Formula  Symmetry  Method  Total spin magnetization with SOC [μB per formula unit]
CuFe3Hf4  P4/mmm, tetragonal  r2SCAN meta-GGA  0.83
InIrHf  P-62m, hexagonal  r2SCAN meta-GGA  0.04
YAu2(SO4)4  C2/m  r2SCAN meta-GGA  0.98
Ti12Sb3Te  Pmmm, orthorhombic  r2SCAN meta-GGA  9.16